Simulation summary

Formula; Symmetry; System; Method; Remark; Result
monoclinic HfO2; P21/c; interstitial Rh, charge -1, atom: Hf with 7 O at 2.10 to 2.30 Å and 1 Rh at 2.71 Å, 2.7 Å from the defect; r²SCAN ΔSCF; "such values missed their lab check, which had only other elements; the frozen core may make Hf's shifts 10 to 20% too large"; "core-level Hf 4f binding-energy shift (relative to the perfect crystal) -0.80 eV; initial-state part of the Hf 4f shift (relative to the perfect crystal) -0.43 eV; final-state (screening) part of the Hf 4f shift (relative to the perfect crystal) -0.37 eV"
m-HfO₂(001) on a-SiO₂; -; "Hf atom (bonded to 6 O at 1.95 to 2.23 Å and 1 H at 2.43 Å; bonded to the added H; 1.1 Å into the monoclinic HfO2 from the interface) at interstitial H (charge -1; 0.8 Å into the amorphous SiO2 from the interface) in a stack"; PBEsol ΔSCF on HSE06 geometries; "atoms' shifts narrowly missed their lab check; one small model of the interface; the frozen core made Hf's shifts 21% too large in test molecules"; "core-level Hf 4f binding-energy shift (relative to the same atom without the defect) -0.39 eV; initial-state part of the Hf 4f shift (relative to the same atom without the defect) -0.33 eV; final-state (screening) part of the Hf 4f shift (relative to the same atom without the defect) -0.06 eV"